Nb₁₀CoRh in C2/m / SevenNet-l3i5 (machine-learned potential) (remark: doubtful: the cell and its end members may not have kept one structure) / energy of mixing from Nb5Rh and Nb5Co in the Cmmm structure: 6.480 meV/atom